{"compound": "Ir2MoTa", "space_group": "#123", "system": "Pt_Ir, 1 in every 16 substituted", "method": "PBEsol", "substitutional energy [eV]": -0.27}
{"compound": "AlIrF6", "space_group": "#148", "system": "neutral V_Ir, 32 atoms per supercell", "method": "LDA", "total spin magnetic moment of the cell [μ_B]": 3, "maximum local spin moment [μ_B]": 0.611}
{"compound": "ZrMg2O4", "space_group": "#12", "system": "neutral V_Zr, 42 atoms per supercell, pure elements as reference", "method": "MACE-MPA-0 (machine-learned potential)", "energy of formation [eV]": 14.41}
{"compound": "ordered Hg0.5Mg0.5Te", "space_group": "#160", "system": "(11-20) slab, 6.9-Å-thick slab", "method": "r2SCAN", "average nearest-neighbor distance [Å]": 2.765, "film thickness (nucleus to nucleus) [Å]": 5.087, "minimum distance between any two atoms [Å]": 2.739}
{"compound": "ordered Cd0.25Zn0.75Te", "space_group": "#8", "system": "(010) slab, 10.9-Å-thick slab", "method": "AM05", "electron affinity [eV]": 3.41}
{"compound": "Sn2ZrHfSe8", "space_group": "#164", "system": "P_Se (site 2 of 4), 1 in every 24 substituted", "method": "r2SCAN+D3(BJ)", "unit-cell edge length a [Å]": 3.787, "unit-cell parameter c [Å]": 24.69, "average distance from the dopant site to its 3 nearest neighbors [Å]": 2.599, "change in average atomic volume [%]": -0.992}
{"compound": "NiCo2Ru", "space_group": "#123", "system": "Au_Ru, 12.5% Au substitution", "method": "PBEsol+DMFT", "largest paramagnetic-state d-shell local moment at long times [μ_B]": 0.904, "instantaneous d-shell moment (maximum over sites) [μ_B]": 1.671}
{"compound": "NbO2I", "system": "sheet", "method": "HSE06", "calculated largest spacing between adjacent energy levels near the Fermi level [eV]": 2.020, "calculated energy of the lowest unoccupied state relative to the highest occupied state [eV]": 2.020}
{"compound": "InTa4", "space_group": "#87", "system": "(001) slab, 5.2-Å-thick slab", "method": "r2SCAN+SOC", "surface energy σ [J/m2]": 2.54}
{"compound": "Ni5Pd4Fe2", "space_group": "#12", "method": "MACE-MPA-0 (machine-learned potential)", "E_f [eV/atom]": -0.03}
{"compound": "Ag4Zn5Al", "space_group": "P4/mmm", "system": "(110) surface, 3.9 Å film", "method": "HISS", "work function φ [eV]": 4.33}
{"compound": "LaTiGe", "space_group": "P4/nmm", "system": "(100) surface, 8.2 Å film", "method": "HSE12s", "magnetic moment [Bohr magnetons per atom]": 0.36}